Computed values

transition-state theory on ωB97M-V//r²SCAN+rVV10 run on amorphous HfO₂ with 6.7 OH/nm², reaction O-H* + Hf(OtBu)4 → O-Hf(OtBu)3* + tBuOH (Hf(OtBu)4 = tetrakis(tert-butoxo)hafnium) at a full inhibitor layer of aniline (bound by aniline + OH* → C6H6N* + H2O; 4.2 per nm²), 1.19 nm² cell, gas at 10 Pa (remark: not checked against measurements; a surface atom is drawn up, over an unknown barrier; an unconfirmed saddle; one patch of a glass that a learned potential made; with estimated vibrations) finished: log10 of the reverse rate constant in s⁻¹ at 250 °C = 9.9, log10 of the reactive sticking probability at 250 °C = -23.3
transition-state theory on r²SCAN+rVV10 run on bare (0001) face of ruthenium, reaction RuO4 → RuO3* + O* at a full inhibitor layer of acetylacetone (enol) (bound by Hacac → C5H7O2* + ½ H2; 2.5 per nm²), less one molecule per cell,, 1.57 nm² cell, gas at 10 Pa (remark: not checked against measurements; other bonds change too; with estimated vibrations) finished: log10 of the reverse rate constant in s⁻¹ at 250 °C = 2.4
transition-state theory on rev-vdW-DF2//r²SCAN+rVV10 run on amorphous SiO2 with 4.1 OH per nm², reaction O-H* + SiH(NMe2)3 → O-SiH(NMe2)2* + HNMe2 (SiH(NMe2)3 = tris(dimethylamino)silane) at a full inhibitor layer of (dimethylamino)trimethylsilane (bound by SiMe3(NMe2) + H* → SiC3H9* + C2H7N; 2.8 per nm²), less one molecule per cell,, 1.45 nm² cell, gas at 10 Pa (remark: not checked against measurements; a higher saddle may lie on the way; an unconfirmed saddle; one patch of a glass that a learned potential made; the by-product is still bonded; the slab has a lower form; with estimated vibrations) finished: log10 of the reverse rate constant in s⁻¹ at 250 °C = 8.3
transition-state theory on optB88-vdW//r²SCAN+rVV10 run on amorphous Si3N4 with 4.3 NH2 and 4.3 NH per nm², reaction N-H* + Hf(NEtMe)4 → N-Hf(NEtMe)3* + HNEtMe (Hf(NEtMe)4 = tetrakis(ethylmethylamido)hafnium) at a full inhibitor layer of butanal (bound by butanal → C4H8O*; 0.9 per nm²), 1.16 nm² cell, gas at 10 Pa (remark: not checked against measurements; its edge-sharing tetrahedra may be unusually reactive; one patch of a glass that a learned potential made; the slab has a lower form; with estimated vibrations) finished: log10 of the reverse rate constant in s⁻¹ at 250 °C = 7.9, log10 of the reactive sticking probability at 250 °C = -0.4
transition-state theory on rev-vdW-DF2//r²SCAN+rVV10 run on bare (110) face of tungsten, reaction [C4H10O3P]H* + Hf(MeCp)2Me(OMe) → [C4H10O3P]Hf(MeCp)2(OMe)* + CH4 (Hf(MeCp)2Me(OMe) = methoxo(methyl)bis(methylcyclopentadienyl)hafnium) at a full inhibitor layer of butylphosphonic acid (bound by BuPO3H2 → PC4H10O3* + ½ H2; 5.4 per nm²), less one molecule per cell,, 1.48 nm² cell, gas at 10 Pa (remark: not checked against measurements; a spectator ligand has slipped on or left its metal; the reference layer relaxed to a lower form; with estimated vibrations) finished: log10 of the reverse rate constant in s⁻¹ at 250 °C = 10.0
transition-state theory on r²SCAN+rVV10 run on bare Mo(110), reaction Ru(C6H6)(chd) → C12H13Ru* + H* (by C-H scission; Ru(C6H6)(chd) = (benzene)(1,3-cyclohexadiene)ruthenium), 1.12 nm² cell, gas at 10 Pa (remark: this method missed its lab check on sticking probabilities) finished: log10 of the reverse rate constant in s⁻¹ at 250 °C = -2.0, log10 of the reactive sticking probability at 250 °C = 0.0
transition-state theory on rev-vdW-DF2//r²SCAN+rVV10 run on TiN(111):NH (one NH in each N site of the next layer to grow), reaction N-H* + MoO2Cl2 → N-MoOCl2(OH)*, 0.93 nm² cell, gas at 10 Pa (remark: this method missed its lab check on sticking probabilities) finished: log10 of the reverse rate constant in s⁻¹ at 250 °C = 4.4
transition-state theory on r²SCAN+rVV10 run on bare (111) face of copper, reaction MoCl5 → MoCl4* + Cl* at a full inhibitor layer of 3-hexyne (bound by hexyne → C6H9* + ½ H2; 2.7 per nm²), 1.48 nm² cell, gas at 10 Pa (remark: not checked against measurements; from a constrained structure, not a true saddle; the inhibitors move aside, over an unknown barrier; with estimated vibrations) finished: log10 of the reverse rate constant in s⁻¹ at 400 °C = 12.1, log10 of the site-normalised forward rate (s⁻¹) at 400 °C, reverse step neglected = 4.1
transition-state theory on HSE06-D3(BJ)//r²SCAN+rVV10 run on (0001) surface of wurtzite CoO bearing 5.7 bridging OH groups per square nanometre, representing cobalt native oxide, reaction O-H* + Hf(NMe2)4 → O-Hf(NMe2)3* + HNMe2 (Hf(NMe2)4 = tetrakis(dimethylamido)hafnium) at a full inhibitor layer of aniline (bound by aniline + OH* → C6H6N* + H2O; 3.6 per nm²), 1.40 nm² cell, gas at 10 Pa (remark: not checked against measurements; a product has no bond to the surface, and might desorb; a surface atom is drawn up, over an unknown barrier; with estimated vibrations) finished: log10 of the reverse rate constant in s⁻¹ at 250 °C = 4.6
transition-state theory on r²SCAN+rVV10 run on amorphous Al₂O₃ with 7.2 OH/nm², reaction O-H* + Mo(NMe2)4 → O-Mo(NMe2)3* + HNMe2 (Mo(NMe2)4 = tetrakis(dimethylamido)molybdenum) at a full inhibitor layer of bis(dimethylamino)dimethylsilane (bound by SiMe2(NMe2)2 + H* → SiC4H12N* + C2H7N; 1.8 per nm²), 1.11 nm² cell, gas at 10 Pa (remark: not checked against measurements; from a constrained structure, not a true saddle; its electronic state is in doubt; one patch of a glass that a learned potential made; the slab has a lower form; with estimated vibrations) finished: log10 of the reverse rate constant in s⁻¹ at 250 °C = 12.6
transition-state theory on HSE06-D3(BJ)//r²SCAN+rVV10 run on amorphous TiO2 with 4.1 OH per nm², carrying the product of O-H* + MoF6 → O-MoF5* + HF (with that O pulled off the surface in the product's settled form), reaction MoOF5* + H2 → MoHOF4* + HF, 1.46 nm² cell, gas at 10 Pa (remark: not checked against measurements; one patch of a glass that a learned potential made; the precursor's own reaction is doubtful; the reference surface relaxed to a lower form; the surface rearranged as it relaxed) finished: log10 of the reverse rate constant in s⁻¹ at 250 °C = 7.8, log10 of the reactive sticking probability at 250 °C = -17.8
transition-state theory on optB88-vdW//r²SCAN+rVV10 run on ZnO(0001) (wurtzite, hydroxylated, bridging OH 5.6/nm²), reaction O-H* + RuO4 → O-RuO3(OH)*, 1.08 nm² cell, gas at 10 Pa (remark: r2SCAN+rVV10 missed its lab check on sticking probabilities; a higher saddle may lie on the way; other bonds change too; the path was followed in a higher electronic state; the polar slab has an unscreened field) finished: log10 of the reverse rate constant in s⁻¹ at 250 °C = 10.3
transition-state theory on rev-vdW-DF2//r²SCAN+rVV10 run on bare (111) face of platinum, reaction MoCl5 → MoCl4* + Cl* at a full inhibitor layer of acetic acid (bound by AcOH → C2H3O2* + ½ H2; 7.2 per nm²), 1.67 nm² cell, gas at 10 Pa (remark: not checked against measurements; a surface atom is drawn up, over an unknown barrier; an inhibitor lifts off the surface, over an unknown barrier; an unconfirmed saddle; each molecule is taken to wait as the bound ion; includes a rearrangement of the surface; the inhibitors move aside, over an unknown barrier; with estimated vibrations) finished: log10 of the reverse rate constant in s⁻¹ at 400 °C = 5.3
transition-state theory on optB88-vdW//r²SCAN+rVV10 run on clean C54-TiSi₂(001) surface, reaction butanal → C4H7O* + H* (by C-H scission), 1.57 nm² cell, gas at 10 Pa (remark: r2SCAN+rVV10 missed its lab check on sticking probabilities; other bonds change too; the slab has a lower form) finished: log10 of the reverse rate constant in s⁻¹ at 250 °C = 9.2, log10 of the reactive sticking probability at 250 °C = 0.0
transition-state theory on optB88-vdW//r²SCAN+rVV10 run on amorphous Ta₂O₅ with 4.7 OH/nm², reaction O-H* + MoOF4 → O-MoOF3* + HF, 1.27 nm² cell, gas at 10 Pa (remark: r2SCAN+rVV10 missed its lab check on sticking probabilities; a lower path may exist; a proton moves first, over the path's highest saddle; one patch of a glass that a learned potential made; the slab has a lower form; with estimated vibrations) finished: log10 of the reverse rate constant in s⁻¹ at 250 °C = 6.8, log10 of the reactive sticking probability at 250 °C = 0.0
transition-state theory on optB88-vdW//r²SCAN+rVV10 run on disordered RuO₂/Ru(0001) with 3.8 OH nm⁻², a stand-in for ruthenium's native oxide, reaction O-H* + Hf(NMe2)4 → O-Hf(NMe2)3* + HNMe2 (Hf(NMe2)4 = tetrakis(dimethylamido)hafnium), 1.57 nm² cell, gas at 10 Pa (remark: r2SCAN+rVV10 missed its lab check on sticking probabilities; its electronic state is in doubt; one patch of a glass that a learned potential made) finished: log10 of the reverse rate constant in s⁻¹ at 250 °C = 10.6, log10 of the reactive sticking probability at 250 °C = 0.0